Calculated properties

According to HSE06, the F–Al complex (F(O)–Al(Zr)) in monoclinic zirconium dioxide in P21/c (remark: the host may rearrange around Al_Zr(+1)) has an E_bind (> 0 is attractive) for Fermi level at the host's own trapped hole's level of -0.18 eV.

According to r²SCAN+rVV10 with HSE06 band edges, a vacancy on the Ge sublattice in CdMgGe2As4 in I-4 (defect at 2d (0, 0.5, 0.75), synthesis conditions under which it forms most readily) (remark: further charges may be stable) has a ΔEf(q = +2) with the Fermi energy at the VBM of 1.74 eV, a ΔEf(q = +1) with the Fermi energy at the VBM of 2.02 eV, a ΔEf(q = 0) with the Fermi energy at the VBM of 1.82 eV, a ΔEf(q = -1) with the Fermi energy at the VBM of 2.99 eV, a ΔEf(q = -2) with the Fermi energy at the VBM of 3.95 eV and a ΔEf(q = -3) with the Fermi energy at the VBM of 5.29 eV.

According to r²SCAN+rVV10 with HSE06 band edges, an Ag-on-Cd antisite in stannite CdAg2GeSe4 in I-42m (growth conditions giving the lowest defect formation energy) has a ΔHf (EF = E_VBM + Eg/2) of 0.22 eV.

At the HSE06 level, the O–O complex (O(C)–O(C)) in 3C-silicon carbide shows an E_bind (> 0 is attractive) for Fermi level at the valence band maximum of -1.60 eV, an E_bind (> 0 is attractive) for Fermi level in the middle of the gap of -0.81 eV, an E_bind (> 0 is attractive) for Fermi level at the conduction band minimum of 0.70 eV and an E_bind (> 0 is attractive) for neutral pair from neutral constituents of 0.70 eV.

At the HSE06 level, a random alloy of Cu2ZnSiSeS3 in Pmn21 shows a calculated energy gap of 2.40 eV.

According to r2SCAN, the (101) facet of WCuBa2O6 in I4/mmm (a half-occupied layer of Cu termination above BaO2, from the bulk band edges) has an E_vac − E_VBM of 4.59 eV.

According to r²SCAN+rVV10 with HSE06 band edges, a H interstitial in V2O5 (vanadium(V) oxide) in Pnma has an E(+/0) - E_VBM of 2.69 eV and an E_CBM - E(+/0) of 0.87 eV.

According to r2SCAN, the (011) facet of Ni3Co4 in Immm (Ni termination above Ni and Co and, on the other side, Ni termination above Co) has a surface energy γ̄ (mean of top and bottom surfaces) of 2.69 J m⁻² and a mean tensile surface stress averaged over in-plane directions of 0.8 N/m.

According to r2SCAN, diffusion of interstitial Sb in wurtzite gallium nitride in P63mc (q=-1) (remark: In r2SCAN a form with the displaced host atom further from the guest, or the host further rearranged, lies up to 0.3 eV below the lowest compact form) has an Em in the (0 0 1) plane of 2.16 eV and an upper bound on the 3D migration barrier of 2.29 eV.

According to r²SCAN+U, the (110) facet of FeMgSi2O6 in C2/c (O termination above Fe) has a sphere-integrated magnetic moment of the topmost iron atoms of 3.31 Bohr magnetons.

At the r²SCAN+rVV10 level, the (0001) facet of Ga2La2Te in R-3m (a half-occupied layer of Te termination above La) shows a surface energy σ of 1.18 J m⁻².

According to r²SCAN+rVV10, Pb4AgO4Cl in P4/n has a formation energy relative to the convex hull of 11 meV per atom, an atomization energy per atom of 3.99 eV/atom, a ρ_calc of 8.27 g/cc and an E_form (SOC) of -1.067 eV/atom.

At the r²SCAN with HSE06 band edges level, substitutional N on the S site in GaCuTeS in Cc (growth conditions giving the lowest defect formation energy) shows a ΔHf (EF = E_VBM + Eg/2) of 1.67 eV.

At the r²SCAN+rVV10 with HSE06 band edges level, substitutional S on the O site in Au2Se3O10 in Cmc21 (site multiplicity 8, Wyckoff letter b, coordinates 0.08, 0.04, 0.18) shows an emission FWHM at 300 K for electron capture in charge state +1 of 0.39 eV.

At the r2SCAN level, the (001) surface of CoSF in P2/m (ending in half a plane of F over half a plane of Co, half a plane of F and S) shows a sphere-integrated magnetic moment of the topmost cobalt atoms of 2.51 Bohr magnetons.

According to r2SCAN, the (001) facet of ZnAg4La5 in P4/mmm (La termination above Ag, La, Ag, La and Ag) has a vacuum work function of 2.99 eV.